Computed values

## an In dangling bond (backed by two As and one O) near the interface of Al2O3 on In-terminated InAs(001), 0.5 Å into the InAs from interface 2, the lower cation-terminated (001) face of InAs against Al2O3, Fermi level at the VBM of InAs, against H2 molecules
HISS results
remark: one site in one model; a charge may be bound only by the small cell; not checked against measurements
formation energy from the H-passivated site (charge -1): 1.92 eV

## an O dangling bond (backed by one Ge) near the interface of GeO2 on Ge(111), 5.3 Å into the amorphous GeO2 from interface 2, Fermi level at the VBM of Ge, against H2 molecules
hybrid DFT (HSE06) results
remark: one site in one model; not checked against measurements
formation energy from the H-passivated site (charge 0): 3.14 eV
formation energy from the H-passivated site (charge -1): 2.54 eV